DFT results

Formula & Space group & System & Theory & Result \\
\hline
BiAlO3 & P4mm & at 5 GPa & PBEsol+D3(BJ) & average volume per atom 10.4 Å³ per atom \\
S$_3$SnSr & R$\bar{3}$c & - & PBEsol+D3 & lowest zone-center optical phonon frequency (negative if imaginary) -78.93 cm⁻¹ \\
CrTa$_4$W & P4/mmm & - & SCAN+rVV10 & calculated energy band gap 0.00 eV \\
BaLiP & P6$_3$/mmc & - & SOGGA11-X & calculated energy band gap 3.23 eV \\
stannite CuZn2InS4 & I-42m & +0.8% uniaxial strain along [110] & r2SCANh & calculated energy band gap 1.89 eV \\
WZr$_4$ & I4/m & - & HSEsol & electronic DOS in a window of about ±0.2 eV centered on the Fermi energy 0.914 states/eV per atom \\
ordered La$_3$GeSe$_{1.5}$S$_{0.5}$ & C2 & - & DFT (PBEsol) & isotropic aggregate V$_P$ 4.448 km s⁻¹; transverse acoustic velocity v$_T$ in polycrystalline form 2.513 km s⁻¹; Debye temperature from elastic wave velocities 275.1 K \\
AuK & Fm$\bar{3}$m & - & vdW-DF-cx & average volume per atom 36.5 Å³ per atom \\